Simulation summary

AlN (01-12) [P6_3mc, No. 186], 18.3 Å WZ slab, stepped termination (2D cell 6.21 Å, 7.96 Å, 67°), N site 1.20 Å inward of one face's outermost atom
functional: r2SCAN
remark: may depend on the slab's thickness
q_Bader: -2.38 e
nearest N–Al separation: 1.844 Å

ZrN (210) [Fm-3m, No. 225], 15.4 Å slab model cleaved along a stepped path, 4.59 Å by 10.25 Å cell, N atom 0.88 Å deeper than the atom nearest the vacuum
functional: r2SCAN
remark: r2SCAN probably overstates the clean faces' magnetism
q_Bader: -1.87 e
nearest N–Zr separation: 2.089 Å
on-site magnetic moment m: 0.00 Bohr magnetons